At the PBEsol+SOC level, YAgS2 [C2] shows a calculated minimum direct band gap of 2.131 eV.